First-principles data

Within RPBE on r²SCAN+rVV10 geometries, a shorted capacitor of polar (Pca21) Hf0.5Zr0.5O2 (001) between Ti-ended TiN(111) electrodes (8 cation planes thick, ordered alloy, rock-salt TiN strained to fit the film, abrupt single-domain model, polarization counted from cubic fluorite, with 1 O removed for each outermost cation at its top interface, polarized away from the top interface) (remark: the same calculation in HSE06 missed its lab check; the film became distorted at an interface) is found to have an EC − EF at the interface that the polarisation points towards of 0.36 eV.

the Pt(111)/w-AlN(0001)/Pt(111) capacitor in short circuit (8 cation planes thick, fcc Pt strained to fit the film, abrupt single-domain model, with 1 N added for each outermost cation at its top interface, polarized away from the top interface) was studied in r²SCAN+rVV10 (remark: the same calculation in HSE06 missed its lab check; an electrode reconstructed), where its electron Schottky barrier height with polarization pointing away from the interface equals 4.04 eV, its EC − EF at the interface that the polarisation points towards equals 3.53 eV, its hole barrier height for polarization directed away from the interface equals 0.88 eV and its p-type Schottky barrier with polarisation pointing towards the interface equals 1.38 eV.